First-principles data

Compound	Space group	Case	Method	Remark	Result
aqueous [WO2F(OH)2(H2O)]⁻/[WOF(OH)4]²⁻ couple	-	-	PBE0-D3(BJ)/SMD//B3LYP-D4 with 12 explicit outer waters	the method's mean absolute error on like measurements is 0.19 V	standard reduction potential vs. SHE -1.08 V
β-Si3N4	-	vanadium-for-silicon substitution, charge +1, no free-carrier scattering, 1e20 defects/cm³	HSE06 (partly with r²SCAN force constants) + T-matrix and Boltzmann transport	the same calculation in r2SCAN missed its lab check on dopants that give free carriers; the defect's scattering is probably a little low; this method makes the pure crystal's conductivity far too high	lattice thermal conductivity perpendicular to the c axis at room temperature 94.0 W/m-K; κ_ph(300 K) along c 186 W/m-K
baddeleyite (ZrO2)	-	chlorine-for-oxygen substitution paired with a niobium-for-zirconium substitution, charge 0, spin 1, on the O site with 3 Zr at a mean 2.09 Å, about C1 symmetry, nucleus: Zr with 6 O at 2.04 to 2.26 Å and 1 Cl at 2.62 Å, 3.6 Å from the atom with the most spin	PBEsol on HSE06 geometries	hardly checked against measurements for such a metal; the isotropic part lacks core polarization	axial hyperfine parameter b of ⁹¹Zr (defined by A∥ = a + 2b) -0.50 MHz
luzonite Ga3AlAs4	-	vanadium-for-gallium substitution, an ordered alloy	r²SCAN with HSE06 band edges	this method missed its lab check on levels	0–0 transition energy for hole capture starting from charge state -1 1.45 eV; d_FC (hole capture, initial charge state -1) 0.14 eV; avg. phonon energy (h⁺ capture at q = -1) 23 meV; lower bound on the Huang–Rhys factor S for hole capture in charge state -1 6.0; classical hole capture barrier from the configuration coordinate diagram (initial charge -1) 3.08 eV; emission FWHM at room temperature for hole capture in charge state -1 0.21 eV
HfZrO4	Pc	Rh on Hf's site, polar orthorhombic phase, Hf and Zr in alternate (001) planes, charge -2, spin 1/2, about C1 symmetry	DD-PBE0 on HSE06 geometries	-	N↑ − N↓ summed over all Hf atoms 0.00 electrons; N↑ − N↓ summed over all O atoms 0.17 electrons; N↑ − N↓ summed over all Rh atoms 0.83 electrons; N↑ − N↓ summed over all Zr atoms 0.01 electrons
the reaction HfHNCl* → HfHCl* + N* on Hf/N-terminated HfN(100)	-	-	harmonic transition-state theory on rev-vdW-DF2	this method missed its lab check on barriers	log₁₀ of the forward rate constant k_f (s⁻¹) at 200 °C -20.0; log₁₀ of the forward rate constant k_f (s⁻¹) at 300 °C -14.3; log₁₀ of the forward rate constant k_f (s⁻¹) at 400 °C -10.3; log10 k_b (s⁻¹ per site, unit coverages) at 300 °C 8.1
homogeneous gas-phase protolytic reaction between HfH2Cl2 and H2 producing HfH3Cl and HCl	-	-	collision-limit rate theory on ωB97M-V//ωB97X-D3(BJ)	this method missed its lab check on rates; no saddle was found, and the real rate may be far lower	upper bound on log10(reaction probability per collision) at 100 °C (high-pressure limit) -28.2; upper bound on log10(reaction probability per collision) at 200 °C (high-pressure limit) -22.1; upper bound on log10(reaction probability per collision) at 300 °C (high-pressure limit) -18.2; upper bound on log10(reaction probability per collision) at 400 °C (high-pressure limit) -15.4
gaseous OEt	-	name: ethoxyl radical	binary-encounter-Bethe (BEB) theory on G0W0 levels//ωB97X-D3(BJ)	this method missed its lab check; a structure keeps a stray imaginary mode	maximum total electron ionization cross section σ_max 7.27 Å²
reaction Al(N(CH3)2)3* → Al(N(CH3)2)2* + N(CH3)2* on Al-terminated D023-ZrAl3(110)	-	-	RPBE//rev-vdW-DF2	-	forward barrier E_a,fwd, referenced to the adsorbed reactant 0.60 eV; transition-state energy referenced to the vapor-phase reactant -0.56 eV
ZnO	-	gallium-for-zinc substitution paired with a nitrogen-for-oxygen substitution, charge +1, spin 1/2, about Cs symmetry, nucleus: Zn with 3 O at 1.93 to 1.94 Å and 1 N at 2.15 Å, 2.15 Å from the atom with the most spin	r²SCAN on HSE06 geometries	-	quadrupole coupling constant of ⁶⁷Zn 32.6 MHz; local spin population from Voronoi analysis 0.055 electrons
amorphous-phase Al2O3	-	one triplet O2 molecule	transition-state theory on rev-vdW-DF2 on r²SCAN+rVV10 geometries	not checked against measurements; a learned potential made the glass; the search can miss sites where the gas takes an electron or reacts; for the intact gas, which may also react with the glass; uncertain by an order of magnitude or more; a real film may be far more permeable; in some cells the gas reacts beyond the saddle, or the gas is partly an ion, which semilocal DFT favours, or some of the gas's spin passes to the glass, or a lower path may be missing, or what the saddle joins is unconfirmed, or the barrier is only a lower bound for its path, or the top is approximate, as no saddle converged, or the gas only turns or shifts at the saddle	dilute-gas permeability at 25 °C (log10 of the value in mol/(m s Pa), median of 5 cells) -87.4; dilute-gas permeability at 200 °C (log10 of the value in mol/(m s Pa), median of 5 cells) -61.0; dilute-gas permeability at 400 °C (log10 of the value in mol/(m s Pa), median of 5 cells) -47.6
F-terminated m-HfO2(-111) (18.3 F nm⁻²)	-	ligand transfer F* + SiCl(CH3)3 → Cl* + SiF(CH3)3, which hands Cl to a top Hf atom (originally bonded to 5 F and 3 O), 1.31 nm² cell	HSE06-D3(BJ)//r²SCAN+rVV10	not checked against measurements; a surface atom is also pulled from its site; the starting site has a lower form; the surface is metastable, as it has a lower form	energy of reaction from the isolated reactants to the adsorbed products, without desorption -0.04 eV